Hf2Zr3S7Se3, Ti substituting for Hf (next to 2 S and 4 Se) in a sheet, 1 in 4 | r²SCAN | substitution energy 0.94 eV
AgCoY4 (C2/c, no. 15), (110) slab, film thickness 13.5 Å | HSE | computed band gap 0.00 eV
Al2Co3Mo3 (R32, no. 155), (10-10) slab, film thickness 4.0 Å | r²SCAN | work function 4.28 eV
Zn6Cd2S5Se3 (P3m1, no. 156), neutral S antisite on the Se site (next to 4 Cd), 48-atom host supercell | DFT-LDA | computed widest gap near the Fermi level 0.906 eV | computed gap between filled and empty levels 0.906 eV
La5BaSb6 (C2/m, no. 12), Hf atom occupying a La lattice site (site 3 of 3), substitution level 1/15 | r2SCAN+SOC | density of states within about 0.4 eV of the Fermi level 0.350 states/eV per atom
Pb8Se3Te5 (Pmm2, no. 25), neutral vacant Pb site (site 1 of 6), 32-atom cell, chemical potentials of the pure elements | r2SCAN+rVV10 | defect formation energy 2.35 eV
Re8USc3 (P3m1, no. 156) | DFT-LDA | net moment 0.03 μB per atom
MgGa2, (0001) film, about 10 Å thick, with In for the outermost Ga | DFT-LDA (remark: doubtful) | density of states within about 0.2 eV of the Fermi level 0.473 states/eV per atom
Pt5S5Se3Te2 (P3m1), neutral Te vacancy (site 2 of 2), 45-atom cell, from the pure elements | PET-MAD-S 1.6 (machine-learned potential) (remark: doubtful: it includes the strain energy of another functional's geometry) | defect formation energy 1.51 eV
InGeTe3 (P-31m, no. 162) | r²SCAN (remark: doubtful: it includes the strain energy of another functional's geometry) | energy of formation -0.27 eV per atom
ZrCo2Si2 (I4/mmm, no. 139) | r²SCAN | lattice constant a 3.718 Å | lattice constant c 9.608 Å
1T-PtSe2 (P-3m1), Ta substituting for Pt, 1 in 18 | r2SCAN+rVV10 | density of states within about 0.4 eV of the Fermi level 0.260 states/eV per atom
Ti4CoAl3 (Cm), (010) surface, 4.5 Å film | r²SCAN | net moment 0.58 μB per atom
AgY2NaSe4 (P2/m, no. 10), Co atom occupying an Ag lattice site, substitution level 1/4 | HSE | computed widest gap near the Fermi level 2.292 eV | computed gap between filled and empty levels 2.292 eV | net spin moment of the cell 2 μB | largest spin moment on one atom 1.943 μB
Cu6InSn (P-6m2), (11-20) surface, 8.1 Å film | GGA-PBEsol (remark: doubtful) | density of states within about 0.2 eV of the Fermi level 0.330 states/eV per atom
Al4InRh5 (P4/mmm, no. 123), Zn atom occupying an Al lattice site (site 1 of 2), substitution level 1/16 | r2SCAN+SOC | density of states within about 0.4 eV of the Fermi level 0.242 states/eV per atom